crystal; system; functional; remark; result
H_i near the a-HfO₂/a-InGaZnO₄ interface; 1.8 Å deep in the amorphous HfO₂ measured from interface #1, number of bonds: 1 to O for charge +1 e, 1 to In and 1 to Zn for charge -1 e; HSE06 hybrid DFT; one site in one model; "spin-only total magnetic moment of the supercell, charge state +1 0.00 Bohr magnetons; distance from the H atom to its nearest bonded neighbor, O, in the +1 charge state 0.966 angstrom; IAO charge of the H atom, charge state +1 0.40 e"
surface reaction SiI₃CH₂CHCH₂* → SiI₂CH₂CHCH₂* + I* on the Ni-terminated δ-Ni₂Si(100) surface (axes b < a < c); -; optB88-vdW//rev-vdW-DF2; not checked against measurements; reaction energy for separately adsorbed reactants and products -2.09 eV
methylated amorphous SiO2 (a model of SiOCH), with 2.8 Si-CH3 and 1.4 OH per nm²; tricarbonyl(cycloheptatriene)molybdenum adsorbed, 1.45 nm² cell; transition-state theory on HSE06-D3(BJ)//r2SCAN+rVV10; "not checked against measurements; one patch of a glass that a learned potential made; the slab may have a lower form"; "Arrhenius desorption activation energy of the intact molecule at 250 °C 0.79 eV; log10(k_des/s⁻¹) for molecular desorption at 150 °C 9.1; log10(k_des/s⁻¹) for molecular desorption at 250 °C 10.9; log10(k_des/s⁻¹) for molecular desorption at 350 °C 12.1; log10(k_des/s⁻¹) for molecular desorption at 450 °C 12.9"
Si(111), with one H on each top Si atom; etch step (*Si)SiHF2 + HCl(g) → *SiH + SiHClF2(g) (HCl breaking the last Si-Si back bond), 1.15 nm² cell; HSE06-D3(BJ)//r2SCAN+rVV10 with a CCSD(T) cluster correction; not checked against measurements; "reactant adsorption energy (negative if bound) -0.20 eV; overall reaction energy (isolated reactants to isolated products) -0.82 eV; E(adsorbed products) − E(separated reactants) -1.03 eV; energy required to desorb the volatile reaction product 0.21 eV"